{"formula": "t-Hf0.5Zr0.5O2 (001) slab in vacuum (P42/nmc, 2 cation layers)", "case": "orientation given in the axes of a 3.6 × 3.6 × 5.2 Å cell, Hf planes alternating with Zr planes, 2 H2O per surface, in-plane cell area 26 Å²", "xc": "PBEsol on r2SCAN+rVV10 geometries", "remark": "not checked against measurements; it may have no barrier to the lower form; sensitive to the arrangement of H; only metastable", "absolute value of the vacuum-level discontinuity across the film [eV]": 0.47}
{"formula": "nonpolar o-phase (Pbcn) HfO2 (010) film with 6 layers of metal ions and vacuum on both sides", "case": "Miller indices referred to a 4.9 × 5.7 × 5.2 Å cell, 1 H2O adsorbed per 25 Å² surface cell on each side", "xc": "LDA on r2SCAN+rVV10 geometries", "remark": "not checked against measurements; it may have no barrier to the lower form; sensitive to the arrangement of H; only metastable", "absolute value of the vacuum-level discontinuity across the film [eV]": 0.00}